Simulation summary

[r2SCAN+U+rVV10] Fr₃MnBr₅ (space group I4/mcm, No. 140): n-type DOS effective mass = 0.20 m_0, effective density of states at the conduction band edge at 300 K = 2.3e+18 cm^-3, ΔE to next CB (same spin) = 1.65 eV, energy distance to the bottom of the conduction band of opposite spin = 0.29 eV, hole effective mass m_p* = 3.4 m_0, m_dh* = 4.3 m_0